DFT results

r2SCAN predicts that O on N's site next to a vacancy of Si in beta-Si3N4 [P63/m] (charge -3, on the N site with 3 Si at 1.73 Å) has an average Bader charge of 2 N atoms 3.1 Å from the defect center of -2.32 e, an average Bader charge of 2 N atoms 3.4 Å from the defect center of -2.32 e, a net Bader charge of one silicon atom located 3.4 Å from the centre of the defect of 3.07 e, a net Bader charge of one nitrogen atom located 3.5 Å from the centre of the defect of -2.32 e and an average Bader charge of 2 Si atoms 3.7 Å from the defect center of 3.07 e.